trigonal Al₅ScN₆ (space group #156), neutral Al vacancy defect (VAl) (site 3 of 5), 48-atom host supercell | HSE06 | mean outward displacement of first-shell atoms from the defect site: 0.225 angstrom | maximum host-atom displacement: 0.235 angstrom